{"compound": "Si(100)-(2×1):F with one F per dimer Si atom", "system": "one impact of a neutral 5 eV H atom, θ = 0°, impact point 0.1 Å from the uppermost Si atom, impact parameter 0.59 Å to an F at +1.5 Å and 0.10 Å to an Si at 0 Å relative to the top, T_s = 0 K, at the instant of maximum projectile force", "method": "RPBE on r2SCAN geometries", "remark": "not checked against measurements; one trajectory, not a mean", "potential energy (relative to the slab at rest and the projectile far away) [eV]": 3.26}